[r2SCAN] Hf4NiAs [I422], (101) surface, no spin: surface energy = 1.98 J/m²
[HSE06 with spin-orbit coupling where it matters, at 300 K] BiRhS [P2₁3, cubic]: density-of-states mass of the holes in HSE06 = 1.27 mₑ
[r2SCAN] Rb₂STe [Pnma, orthorhombic]: shear modulus = 10 GPa, Young's modulus = 24 GPa
[r2SCAN] GeSiO4 [P3121]: electronic permittivity by r2SCAN = 2.63
[HSE06] BaSr3O4 [Pm-3m]: formation energy = -2.67 eV per atom
[r2SCAN] Cu₂MnS₃ [Fdd2, orthorhombic]: largest atomic moment = 3.64 μB, magnetisation = 0.32 T, size of the spin polarisation at Fermi level = 91 %, lead of parallel spins over the best other order = 58 meV per magnetic atom
[r2SCAN] O₇Pb₂Pt₂Rb₂ (010) surface [P-1, triclinic]: surface energy = 0.33 J/m²
[r2SCAN] S₂Sc₃Si [Immm, orthorhombic]: density = 3.36 g/cm³, energy above competing phases = 10 meV/atom, cohesive energy = 5.48 eV/atom, states at Fermi level = 0.29 per eV per atom
[r2SCAN] Ca2VWO6 [P21/c]: volume = 11.5 Å³ per atom
[r2SCAN] NbRhSb (011) surface [Pnma, orthorhombic]: work function = 4.50 eV
[r2SCAN] Ca₃Cd₈Pt₄ [Fm-3m, cubic]: formation energy = -0.57 eV per atom
[r²SCAN+rVV10] CdSe₂Zn [Pna2₁, orthorhombic]: net magnetic moment = 0.00 μB per atom
[r²SCAN+rVV10] Sb3O4Cl [P2/c]: volume = 17.8 Å³ per atom
[r2SCAN] Hf₄KS₈ [R-3m, rhombohedral]: volume = 27.6 Å³ per atom
[r²SCAN+rVV10] Cu₂KSe₄Ta [Ama2, orthorhombic] (remark: without LO-TO splitting): highest zone-center phonon frequency = 293 cm⁻¹
[the Boltzmann equation for a metal (r²SCAN, scaled by Ziman's formula, with PBEsol's spin-orbit correction)] CScTa [Pmmn, orthorhombic]: phonon-limited resistivity at 77 K by Ziman's formula in r2SCAN, with any correction for spin-orbit coupling = 2.57 μΩ cm